Simulation summary

Q: What does r²SCAN give for a neutral hydrogen interstitial defect in TiNbAl₆ (space group C2/m) (24 atoms per supercell)?
A: The DOS near EF (about ±0.4 eV) is 0.243 states/eV per atom.

Q: What does PBE give for ZrCl3 (space group P63/mcm) (remark: doubtful)?
A: The DOS near EF (about ±0.4 eV) is 0.266 states/eV per atom.

Task: estimate the optB88-vdW result for a neutral H interstitial in LuH2 (space group I4/mmm) (under -2% of biaxial strain in the (001) plane, 24-atom cell).
Answer: DOS near EF (about ±0.4 eV) 0.175 states/eV per atom

Task: estimate the r²SCAN result for a cobalt atom occupying a nickel lattice site in TiNiSi₄ (space group P4/mmm) (substitution level 1/4).
Answer: DOS near EF (about ±0.4 eV) 0.321 states/eV per atom

Task: estimate the WC result for Y₄In₃Cu (space group Im-3m).
Answer: DOS near EF (about ±0.4 eV) 0.738 states/eV per atom

Q: What does r²SCAN give for pyrite-type PdF₂ (remark: doubtful: a missing or small moment may come from starting with too little spin, or none)?
A: The DOS near EF (about ±0.4 eV) is 0.683 states/eV per atom.

Task: estimate the revTPSS result for MgIr2Si (space group Fm-3m).
Answer: DOS near EF (about ±0.4 eV) 0.426 states/eV per atom

Task: estimate the PBE result for a neutral Al-on-Pd antisite in delta-Pd2Al3 (space group P-3m1) (30-atom cell).
Answer: DOS near EF (about ±0.4 eV) 0.222 states/eV per atom

Task: estimate the r²SCAN result for InGaAsSb (space group P3m1) (biaxially strained by +0.5% in the ordered crystal's own (0001) plane).
Answer: DOS near EF (about ±0.4 eV) 0.098 states/eV per atom

Q: What does PBEsol give for a vanadium atom occupying a tantalum lattice site in TiTaNb₂C₂ (space group P3m1) (substitution level 1/4)?
A: The DOS near EF (about ±0.4 eV) is 0.615 states/eV per atom.

Q: What does PBEsol give for an oxygen atom occupying a nitrogen lattice site (site 1 of 2) in Zr₂TiN₃ (space group Immm) (O doping level: 16.7%)?
A: The DOS near EF (about ±0.4 eV) is 0.398 states/eV per atom.

Task: estimate the r²SCAN result for Hf3Nb5N8 (space group Amm2).
Answer: DOS near EF (about ±0.4 eV) 0.289 states/eV per atom

Q: What does PBE give for the neutral silicon vacancy in NdRh₂Si₂ (space group I4/mmm) (25 atoms per supercell)?
A: The DOS near EF (about ±0.4 eV) is 0.473 states/eV per atom.

Task: estimate the GFN1-xTB (tight binding) result for the neutral selenium vacancy (site 6 of 6) in WZr₃S₂Se₆ (space group P3m1) (36 atoms per supercell) (remark: doubtful: it relaxed to a cell whose proportions differ from the given one's by over 8%).
Answer: DOS near EF (about ±0.4 eV) 0.518 states/eV per atom

Q: What does vdW-DF give for a bismuth atom occupying a niobium lattice site in BaNbS₃ (space group P6₃/mmc) (substitution level 1/6) (remark: doubtful: the average over energy may be far from the value at the Fermi level itself, and can even change the other way)?
A: The DOS near EF (about ±0.4 eV) is 0.139 states/eV per atom.

Task: estimate the r2SCAN+rVV10 result for ZrTi₂SnS₈ (space group C2/m).
Answer: DOS near EF (about ±0.4 eV) 0.084 states/eV per atom

Q: What does PBEsol give for a carbon atom occupying a nitrogen lattice site (next to 2 Hf and 4 Ti) in HfTi₃N₂ (space group Pmn2₁) (C doping level: 12.5%)?
A: The DOS near EF (about ±0.4 eV) is 0.519 states/eV per atom.

Task: estimate the PBE result for W₂MoSi₆ (space group C2/m).
Answer: DOS near EF (about ±0.4 eV) 0.133 states/eV per atom

Q: What does optB86b-vdW give for a gallium atom occupying a platinum lattice site (site 2 of 4) in Pt₄Ni₄Ge₃Si₅ (space group Pm) (Ga doping level: 25%)?
A: The DOS near EF (about ±0.4 eV) is 0.341 states/eV per atom.

Q: What does r²SCAN give for a nickel atom occupying a cobalt lattice site in IrCoCu₂Al₄ (space group Cmm2) (substitution level 1/4)?
A: The DOS near EF (about ±0.4 eV) is 0.160 states/eV per atom.

Task: estimate the PBE result for Hf₂ZrTiSi₄ (space group Pm).
Answer: DOS near EF (about ±0.4 eV) 0.322 states/eV per atom

Q: What does revTPSS give for a cobalt atom occupying a nickel lattice site in vaesite (NiS₂) (substitution level 1/8)?
A: The DOS near EF (about ±0.4 eV) is 0.722 states/eV per atom.

Task: estimate the r2SCAN+D3(BJ) result for a bismuth atom occupying a molybdenum lattice site in MoRe₃S₄Te₄ (space group R3m) (substitution level 1/4).
Answer: DOS near EF (about ±0.4 eV) 0.283 states/eV per atom

Task: estimate the LDA result for Se₃S (space group Im-3m).
Answer: DOS near EF (about ±0.4 eV) 0.483 states/eV per atom, Hill shear modulus 13.16 GPa, VRH-averaged elastic modulus E 37.65 GPa and isotropic Poisson ratio (VRH) 0.431

Task: estimate the PBEsol result for Mo2As3P (space group Cm).
Answer: DOS near EF (about ±0.4 eV) 0.343 states/eV per atom and mixing energy relative to MoP₂ and MoAs₂ in the C2/m structure 0.237 meV/atom

Q: What does WC give for an isolated sheet of TaS₂ (remark: doubtful)?
A: The DOS near EF (about ±0.4 eV) is 0.450 states/eV per atom.

Q: What does LDA give for PdCoIr₂Si₈ (space group Cmmm)?
A: The DOS near EF (about ±0.4 eV) is 0.273 states/eV per atom and the mixing energy relative to PdCo₃Si₈ and PdIr₃Si₈ in the Cmmm structure is 9.351 meV/atom.

Q: What does PBEsol give for a zinc atom occupying an aluminum lattice site in Ti₂AlC MAX phase (space group P6₃/mmc) (Zn doping level: 25%)?
A: The DOS near EF (about ±0.4 eV) is 0.483 states/eV per atom.

Task: estimate the PBEsol result for In3NAs2 (space group P3m1).
Answer: DOS near EF (about ±0.4 eV) 0.131 states/eV per atom

Task: estimate the r2SCAN+D3(BJ) result for a bromine atom occupying a sulfur lattice site in SnPtSSe₃ (space group P3m1) (substitution level 1/4).
Answer: DOS near EF (about ±0.4 eV) 0.154 states/eV per atom

Q: What does r²SCAN give for the neutral platinum vacancy in RhPt (space group R-3m) (32 atoms per supercell)?
A: The DOS near EF (about ±0.4 eV) is 1.475 states/eV per atom.

Q: What does PBE give for a manganese atom occupying a copper lattice site (next to 4 Cu and 8 Ni) in Cu₃Ni₅ (space group I4/mmm) (Mn doping level: 16.7%) (remark: doubtful)?
A: The DOS near EF (about ±0.4 eV) is 1.119 states/eV per atom and the spin polarization P close to the Fermi level is -35.57 %.